| Formula | Symmetry | System | Functional | Formation energy [eV/atom] |
|---|---|---|---|---|
| ZrNbB4 | Pmmm | superlattice, 1/1 stacking | SCAN | -0.86 |
| SrMn2Sn2 | I4/mmm | - | PET-OMat-S (machine-learned potential) | -0.14 |
| Sc2MnRu3Si4 | C222 | - | r²SCAN | -0.78 |
| MgV2Te4 | C2/m | - | SevenNet-l3i5 (machine-learned potential) | -0.47 |